Computed values

When the gas-phase ligand exchange GaH2F + AlH3 → GaH3 + AlH2F is calculated with ωB97X-D3(BJ), the d(Ga–H) of the new bond in the first product is 1.57 Å, the Ga–H Mayer bond order in the first product (new bond) is 0.96, the partial atomic charge (Hirshfeld) on Ga in product 1 is 0.40 e, the length of the new aluminum–fluorine bond in the second reaction product is 1.66 Å, the Mayer bond order (MBO) of the newly formed Al–F bond in the second product is 1.08 and the charge on the aluminum centre in the second product by Hirshfeld partitioning is 0.61 e.
We ran ωB97X-D3(BJ) on the ligand redistribution GaH(CH3)2(g) + SiH4(g) → GaH2(CH3)(g) + SiH3CH3(g) and found that its d(Ga–H) of the new bond in the first product is 1.57 Å, its Ga–H Mayer bond order in the first product (new bond) is 0.95, its partial atomic charge (Hirshfeld) on Ga in product 1 is 0.43 e, its length of the new silicon–carbon bond in the second reaction product is 1.87 Å, its Mayer bond order (MBO) of the newly formed Si–C bond in the second product is 1.10 and its charge on the silicon centre in the second product by Hirshfeld partitioning is 0.31 e.